Computed values

PBE+D3(BJ) predicts that hexagonal MoW3S8 in #187 (biaxially strained by -2.25% in the (0001) plane) has a strain-induced change in total energy of 17.12 meV atom⁻¹ and an average in-plane normal stress (+ tensile, − compressive) of -7.282 GPa.
PBEsol predicts that triclinic Al2Ga3InP2As4 in #1 has a direction-averaged hole mass m_h (harmonic mean) of 0.167 m_e.
PBEsol predicts that monoclinic VTiNb2O8 in #8 (+1.5% [010] uniaxial strain, lateral dimensions fixed) has a largest single-site spin moment (m_max) of 1.641 Bohr magnetons, a strain-induced change in total energy of 2.708 meV atom⁻¹ and a uniaxial stress (+ tensile, − compressive) of 4.527 GPa.
PBEsol predicts that orthorhombic SiSn in #44 (under biaxial strain of +2.4% in the (001) plane, other dimensions fixed) has a strain-induced change in total energy of 12.00 meV atom⁻¹ and an average in-plane normal stress (+ tensile, − compressive) of 3.014 GPa.
r²SCAN+D3(BJ) gives trigonal TiHfS4 in #164 (biaxially strained by +2% in the (0001) plane) a strain component in the direction normal to (0001) of -0.898 %.
MACE-MPA-0 (machine-learned potential) gives rhombohedral Ta2AgLiO6 in #146 a second-order elastic constant C44 of 57.71 GPa, a VRH Poisson's ratio of 0.258, a longitudinal wave velocity of the polycrystalline aggregate of 4.992 km s⁻¹, a transverse elastic wave velocity in the polycrystal of 2.849 km s⁻¹ and an elastic-constant Debye temperature T_D of 412.8 K.
LDA predicts that tetragonal CrTi4N5 in #87 (remark: doubtful: it includes the strain energy of another functional's geometry) has an E_form of -1.8 eV atom⁻¹.
GW (G0W0 from PBE) gives SrTiO3 in Amm2 a theoretical E_gap of 3.6 eV. In experiments on SrTiO3 (perovskite), the band gap is 3.2 eV (indirect, approximate).
PBE predicts that trigonal Sn2Ge5Si5 in #156 has a volume of 24 A^3/atom.
rigid-ion Morse (force field) predicts that monoclinic Co5Mg3O8 in #6 (remark: not the ground state; without LO-TO splitting) has a highest phonon wavenumber at q = 0 (without LO–TO splitting) of 629 cm^-1.
LDA predicts that PbMnS3 in P63mc has a total magnetic moment per atom of 0.6 μB per atom.
PET-OMat-S (machine-learned potential) gives ThBiTe in P4/nmm an E_form of -0.9 eV atom⁻¹.
PET-OMat-S (machine-learned potential) gives antiperovskite AlMn3N a volume of 11 A^3/atom.
LDA gives cubic Ga16Ni7Ti6 in #225 (under 4.5 GPa) a density of states N(E) averaged over approximately E_F ± 0.4 eV of 0.425 states/eV per atom.
LDA gives inverse perovskite SnCa3O (shear strain of +4.5% between the [001] and [110] directions) a strain-induced change in total energy of 7.601 meV atom⁻¹ and a shear component of the stress tensor of 2.603 GPa.
PBEsol predicts that monoclinic Al4W in #8 (+1% uniaxial deformation along [001]) has a strain-induced change in total energy of 0.983 meV atom⁻¹ and a uniaxial stress (+ tensile, − compressive) of 2.086 GPa.
PBEsol predicts that hexagonal TaC in #194 (starting prototype: NiAs) has a K_0 of 315 GPa. In the lab, TaC (rock salt, Fm-3m) shows a bulk modulus of 283 GPa (single crystal, from measured single-crystal elastic constants).
PBE+D3(BJ) gives hexagonal MoWV2S8 in #187 (-2% uniaxial deformation along [1-100]) a density of states N(E) averaged over approximately E_F ± 0.4 eV of 0.305 states/eV per atom, a degree of spin polarisation around E_F of -16.61 %, a largest single-site spin moment (m_max) of 0.579 Bohr magnetons, a strain-induced change in total energy of 4.385 meV atom⁻¹ and a uniaxial stress (+ tensile, − compressive) of -4.155 GPa.
PBE gives monoclinic Zn5MgO6 in #8 a shortest Mg–X distance (X in the first shell) of 1.979 Å and a distance from magnesium to the furthest atom in its first coordination sphere of 1.997 Å.
r2SCAN gives Ag3PS4 in Pmn21 (+3.6% biaxial strain in the (001) plane) a direction-averaged hole mass m_h (harmonic mean) of 1.253 m_e and an average in-plane normal stress (+ tensile, − compressive) of 2.943 GPa.
r2SCAN predicts that hexagonal SnAlBa in #187 has a volume of 33 A^3/atom.
r²SCAN+rVV10 predicts that orthorhombic Co2RhRu in #65 (biaxially strained by +1.6% in the (001) plane) has a total magnetic moment per atom of 1.6 μB per atom.
PET-OMat-S (machine-learned potential) predicts that trigonal PtK2C2 in #164 (+3% uniaxial deformation along [11-20]) has a strain-induced change in total energy of 2.015 meV atom⁻¹ and a uniaxial stress (+ tensile, − compressive) of 0.867 GPa.
PBE gives ReO3-type WO3 an E_form of -2.1 eV atom⁻¹. As measured, it has a formation enthalpy of -843 kJ/mol, or -2.18 eV/atom (ReO3 type).